Simulation summary

- Pt2Te2Se3S5 (P1): r2SCAN (remark: doubtful: the gap is so narrow that the bands may be inverted) m_e* 0.41 m0
- ScIn6GaN8 (C2/m), neutral N vacancy (site 2 of 4), 32-atom cell, from the pure elements: PBEsol (remark: doubtful) formation energy 1.31 eV
- tetragonal Pb7SeTe6 (I4/mmm), neutral Pb monovacancy (V_Pb) (site 3 of 4), vs. pure elements, 28 atoms/cell: r2SCAN formation energy 1.90 eV
- trigonal Hf4ZrSSe9 (P3m1), neutral Zr on the Hf site (Zr_Hf) (site 4 of 4), vs. pure elements, 45 atoms/cell: rev-vdW-DF2 (remark: doubtful: it includes the strain energy of another functional's geometry) formation energy -0.05 eV
- tetragonal UIrSi3 (I4mm), (100) facet, slab thickness = 8.2 Å: PET-OMat-S (machine-learned potential) surface energy per unit area 1.32 J m-2
- monoclinic TbTaO4 (C2/c), (010) facet, slab thickness = 5.5 Å: PBEsol magnetization M 1.00 μB/atom
- ErAuCu4 (F-43m), Zn substituting for Cu, 25% Zn: PBEsol (remark: doubtful) density of states within about 0.4 eV of the Fermi energy 1.143 states/eV per atom
- monoclinic SrCa5Ga4P8 (C2): HSE06 alloy formation enthalpy from the C2/c parent compounds Sr3Ga2P4 and Ca3Ga2P4 15.84 meV atom⁻¹
- W2RuSe4 (P-1), P substituting for Se (site 3 of 4), 1 in 16: r2SCAN substitutional energy 1.51 eV
- rhombohedral Ta12Cr (R-3m), (10-11) facet, slab thickness = 4.6 Å: PET-MAD-S 1.6 (machine-learned potential) surface energy per unit area 2.59 J m-2
- CdSn2O2Br2, N on the O site (N_O) in a sheet, N doping level: 16.7%: r2SCAN (remark: doubtful) ionization potential (IP) 5.91 eV
- monoclinic SnGeSe3 (P21/c): r²SCAN+rVV10 atomic volume 27.5 Å3/atom
- MgTiGa2 (P4/mmm), neutral Ti-on-Ga antisite, 32-atom cell: HSE06 density of states within about 0.4 eV of the Fermi energy 0.356 states/eV per atom
- tetragonal VRu2Si (P4/mmm): r2SCAN (remark: doubtful) density of states within about 0.4 eV of the Fermi energy 0.627 states/eV per atom, spin polarisation near the Fermi level 83.05 %
- FeIr3 (P4/mmm): SOGGA density of states within about 0.4 eV of the Fermi energy 1.091 states/eV per atom, largest single-site spin moment (m_max) 2.277 μ_B
- KTlO2 (R-3m): HSE06 a-axis length 3.434 Å, unit-cell edge length c 18.35 Å, ρ 7.322 g/cm3, mean NN distance 2.413 Å, separation of the closest pair of atoms 2.306 Å [lab value: a = 3.43, c = 18.3 Å (α-NaFeO2 type)]
- monoclinic CaHgO2 (C2/m): LDA arithmetic mean of the Voigt and Reuss shear moduli 17.36 GPa, modulus of elasticity (Hill average) 48.68 GPa, Poisson's ratio ν_H in the Hill approximation 0.402, longitudinal sound velocity v_l (polycrystalline) 3.931 km s⁻¹, transverse elastic wave velocity in the polycrystal 1.591 km s⁻¹, elastic-constant Debye temperature T_D 210.7 K
- MoCo6Al (P-6m2), Ni substituting for Co (site 2 of 2), 1 in 18: r2SCAN (remark: doubtful) substitutional energy -0.39 eV
- rhombohedral Ta4MoS10 (R3m), vanadium on the Ta site (site 4 of 4), V doping level: 8.33%: BEEF-vdW (remark: doubtful) density of states within about 0.4 eV of the Fermi energy 0.476 states/eV per atom, spin polarisation near the Fermi level -3.66 %, total spin magnetic moment of the cell 2.455 μ_B
- rhombohedral YPt2Pd3 (R-3m), (0001) facet, slab thickness = 14.0 Å: r²SCAN+SOC computed electronic band gap 0.00 eV
- tetragonal RuPt2CuAl2 (P-4m2), neutral Al monovacancy (V_Al) (site 2 of 2), vs. pure elements, 24 atoms/cell: r2SCAN formation energy 3.59 eV
- trigonal Sn2Pt2S3Se5 (P3m1), Fe on the Pt site (Fe_Pt) (next to 6 Se), substituted fraction x = 1/6: HSE06 density of states within about 0.4 eV of the Fermi energy 0.114 states/eV per atom, spin polarisation near the Fermi level 3.58 %, total spin magnetic moment of the cell 0.580 μ_B, largest single-site spin moment (m_max) 1.478 μ_B
- orthorhombic Mo3CoNi2Si3 (Imm2): BEEF-vdW (remark: doubtful: it includes the strain energy of another functional's geometry) formation energy 0.08 eV atom⁻¹
- Hg3Zn5S4Te4 (Pm), Sb substituting for Te (site 4 of 4), 1 in 8: SOGGA substitutional energy 1.25 eV
- trigonal K2SiH6: r2SCAN computed minimum direct band gap 2.534 eV
- monoclinic In3GaAl2As6 (Pm), Zn on the Al site (Zn_Al) (site 2 of 2), substituted fraction x = 1/4: HSE06 (remark: doubtful: it includes the strain energy of another functional's geometry) substitutional energy 1.38 eV
- TiFeP (P-62m): r2SCAN formation energy -0.93 eV atom⁻¹
- D019 Co3Pt, neutral Co monovacancy (V_Co), simulation box of 24 atoms: r2SCAN mean radial displacement of the defect's first coordination shell (positive outward) -0.015 Å, maximum displacement of a host atom from its unrelaxed position 0.110 Å
- SrRh2SiGe (Cmme), Al substituting for Si, 1 in 6: r2SCAN density of states within about 0.4 eV of the Fermi energy 0.442 states/eV per atom
- YPdGa2 (Cmcm), neutral Y-on-Pd antisite, 32-atom cell: r²SCAN+D3(BJ)+SOC density of states within about 0.4 eV of the Fermi energy 0.394 states/eV per atom
- monoclinic InCoTiS3 (P21/m), Cd on the Ti site (Cd_Ti), substituted fraction x = 1/6: PBEsol a-axis length 8.160 Å, cell length b 3.473 Å, unit-cell edge length c 8.550 Å, mean dopant–neighbour distance over the 8 closest atoms 2.712 Å, volumetric strain based on volume per atom 1.447 %
- orthorhombic Zn6S5Se (C222), neutral S monovacancy (V_S) (site 1 of 3), vs. pure elements, 24 atoms/cell: r2SCAN formation energy 4.13 eV